Computed values

Crystal	Space group	Functional	Lowest optical phonon at the zone centre (negative if imaginary) [cm⁻¹]
SnCsSb	R3m	PBEsol	49.71